Calculated properties

low-density amorphous InGaZnO$_4$ (4.75 g/cm³), Ga atom (neighbours O at 1.79, 1.83, 1.89 and 1.94 Å; nearest metal Zn at 2.89 Å; 6.19 Å from the defect) at an O vacancy holding one H (charge 0; as H on metal; the missing O was bonded to 1 Ga and 2 Zn; nearest metals Ga at 1.7 Å, Zn at 2.8 Å, Zn at 2.8 Å, In at 3.0 Å and In at 3.6 Å) by LAK on r²SCAN geometries (remark: not checked against measurements; a learned potential made the glass; the isotropic part lacks core polarization; this form is never the stable one in HSE06) → ⁶⁹Ga isotropic hyperfine coupling constant 87.7 MHz, smallest-magnitude ⁶⁹Ga A-tensor principal value 84.2 MHz, ⁶⁹Ga hyperfine coupling A$_{yy}$ (intermediate-magnitude principal value) 85.0 MHz, largest-magnitude principal value of the ⁶⁹Ga hyperfine tensor 93.7 MHz
a-Ga-Zn-O (cation ratio Ga:Zn = 2:1), Ga atom (neighbours O at 1.79, 1.90, 1.90 and 1.94 Å; nearest metal Ga at 3.09 Å; 4.75 Å from the defect) at an O vacancy (charge +1; the missing O was bonded to 2 Ga and 1 Zn; nearest metals Ga at 1.7 Å, Ga at 1.7 Å, Zn at 2.1 Å, Zn at 3.6 Å and Zn at 3.8 Å) by DFT-r2SCAN (remark: not checked against measurements; a learned potential made the glass; this method's Ga and In couplings were 30 to 70% too small in two measured radicals; the isotropic part lacks core polarization; this form is never the stable one in HSE06) → ⁶⁹Ga isotropic hyperfine coupling constant 26.2 MHz, smallest-magnitude ⁶⁹Ga A-tensor principal value 24.7 MHz, ⁶⁹Ga hyperfine coupling A$_{yy}$ (intermediate-magnitude principal value) 24.9 MHz, largest-magnitude principal value of the ⁶⁹Ga hyperfine tensor 28.9 MHz
amorphous Ga$_2$O$_3$, Ga atom (neighbours O at 1.82, 1.84, 1.86 and 1.86 Å; nearest metal Ga at 2.97 Å; 4.01 Å from the defect) at an O vacancy holding one H (charge 0; as H on metal; the missing O was bonded to 3 Ga; nearest metals Ga at 1.9 Å, Ga at 2.1 Å, Ga at 2.1 Å, Ga at 3.1 Å and Ga at 3.6 Å) by DFT-r2SCAN (remark: not checked against measurements; a learned potential made the glass; this method's Ga and In couplings were 30 to 70% too small in two measured radicals; the isotropic part lacks core polarization; this form is never the stable one in HSE06) → ⁶⁹Ga isotropic hyperfine coupling constant 171 MHz, smallest-magnitude ⁶⁹Ga A-tensor principal value 167 MHz, ⁶⁹Ga hyperfine coupling A$_{yy}$ (intermediate-magnitude principal value) 167 MHz, largest-magnitude principal value of the ⁶⁹Ga hyperfine tensor 181 MHz
a-Ga-Zn-O (cation ratio Ga:Zn = 5:1), Ga atom (neighbours O at 1.82, 1.83, 1.86 and 1.89 Å; nearest metal Ga at 2.90 Å; 4.24 Å from the defect) at an O vacancy with one H 2.5 Å away (charge 0; as H on metal; the missing O was bonded to 2 Ga and 1 Zn; the metals nearest to the vacant site are Ga at 1.7 Å, Ga at 1.8 Å, Zn at 2.4 Å, Ga at 2.9 Å and Ga at 3.1 Å) by HSE06 on r²SCAN geometries (remark: not checked against measurements; a learned potential made the glass; this method's Ga and In couplings were 30 to 70% too small in two measured radicals; the isotropic part lacks core polarization; this form is never the stable one in HSE06) → ⁶⁹Ga isotropic hyperfine coupling constant 20.7 MHz, smallest-magnitude ⁶⁹Ga A-tensor principal value 18.7 MHz, ⁶⁹Ga hyperfine coupling A$_{yy}$ (intermediate-magnitude principal value) 19.3 MHz, largest-magnitude principal value of the ⁶⁹Ga hyperfine tensor 24.0 MHz